Within LDA, a (110) film of CoFe (about 8 Å thick, with Ti for the outermost Fe) is found to have a work function of 4.57 eV. The neutral O self-interstitial in orthorhombic ordered Hf0.5Ti0.5O2 (No. 26) (24 atoms per supercell, pure elements as reference) was studied in SevenNet-l3i5 (machine-learned potential), where its defect formation energy equals 0.92 eV.